DFT results

α-cristobalite SiO2(101) surface with 4.9 single silanol groups per nm², band of the Ru-C stretch of CH bonded to two C and Ru (one mode per cell) at the reacting site after the step O-H* + RuCp2 → O-Ru(C5H5)* + CpH, 1.6 nm² supercell by r²SCAN+rVV10 (remark: the product may have lower forms; less sure, as it couples to atoms that were held) -> contribution of the assigned motion to the band 70 %